Computed values

AlFe₂Hf in Pm-3m
functional: TM
remark: doubtful
spin polarization ratio near the Fermi energy: -8.69 %

NiPt₃Fe₃Mn in Pmm2
functional: r2SCAN
spin polarization ratio near the Fermi energy: -42.70 %
highest spin magnetic moment among all atomic sites: 3.763 Bohr magnetons